Simulation summary

r2SCAN+U predicts that Co3 O16 P4 Ti1 (Pm) has a per-atom electron population of the occupied Co(3d) states of 6.9, a barycentre of the filled part of the Co 3d band referenced to the valence band edge E_v of -4.45 eV, a per-atom electron population of the occupied Ti(3d) states of 1.9, a barycentre of the filled part of the Ti 3d band referenced to the valence band edge E_v of -4.54 eV, a per-atom electron population of the occupied P(3p) states of 1.0 and a barycentre of the filled part of the P 3p band referenced to the valence band edge E_v of -5.96 eV.

r2SCAN+rVV10 predicts that As2 Hg2 K1 Rb1 (P-3m1) has a ratio of absorption cross-section to particle volume for a small sphere suspended in water at wavelengths of 400 to 700 nm of 7.9 μm²/μm³ and a ratio of absorption cross-section to particle volume for a small sphere suspended in water at wavelengths of 700 to 1350 nm of 3.8 μm²/μm³.

r2SCAN gives C2 P1 Zr3 (P63/mmc) a NN Zr–C separation of 2.32 angstrom and a NN Zr–P separation of 2.67 angstrom.

r2SCAN+rVV10 predicts that Sc4 Se1 Te5 (C2/m) has a DOS at E_F of 0.17 per eV per atom.

r2SCAN gives Cu1 Ir1 Mg2 (P4/mmm) a width of the hyperbolic frequency range of 0.00 eV and a mean imaginary part of the interband dielectric function from 800 to 2500 nm of 23.

r2SCAN gives Co1 Fe2 V1 (F-43m) a V local moment of -0.80 μ_B and a Co local moment of 1.74 μ_B.

r2SCAN predicts that KYGe2O6 (C2/c) has a per-atom electron population of the occupied Ge(4p) states of 1.0, a barycentre of the filled part of the Ge 4p band referenced to the valence band edge E_v of -3.57 eV, a per-atom electron population of the occupied O(2p) states of 5.0 and a barycentre of the filled part of the O 2p band referenced to the valence band edge E_v of -1.78 eV.

r2SCAN predicts that Ga1 Hf1 Sc1 Zn1 (F-43m) has an average Sc Bader charge of 1.39 e, an average Hf Bader charge of 0.96 e, an average Zn Bader charge of -1.00 e and an average Ga Bader charge of -1.36 e.

r2SCAN predicts that Al1 B2 In1 O6 (R-3) has a rigidity modulus of 107 GPa, a tensile modulus of 272 GPa, a Poisson's ratio ν of 0.27, a density ρ of 4.72 g/cm³, a K of 192 GPa and a universal elastic anisotropy index of 0.66.

r2SCAN+rVV10 gives N2 O6 Pd1 (P21/c) an elastic stiffness constant C44 of 36.9 GPa, an elastic stiffness constant C55 of 12.4 GPa, an elastic stiffness constant C66 of 13.2 GPa, an elastic stiffness constant C15 of -6.8 GPa, an elastic stiffness constant C25 of -7.9 GPa and an elastic stiffness constant C35 of -10.5 GPa.

r2SCAN+rVV10 gives Ag2 Te4 Tl2 U1 (C2/m) an electron DOS mass m_de of 4.6 m_e, a conduction-band effective DOS at 300 K of 2.5e+20 per cm³, an energy of the next same-spin conduction band above the lowest conduction band of 0.19 eV, a hole eff. mass of 1.5 m_e, a density-of-states mass m_d* for holes of 2.3 m_e and an effective density of states in the valence band at 300 K of 8.7e+19 per cm³.

r2SCAN gives Ca5Au2Ga2 (Cmce) a partial DOS of Ca 3d states at E_F per eV and Ca atom of 0.52, a partial DOS of Au 5d states at E_F per eV and Au atom of 0.030, a partial DOS of Ga 4s states at E_F per eV and Ga atom of 0.040 and a partial DOS of Ga 4p states at E_F per eV and Ga atom of 0.83.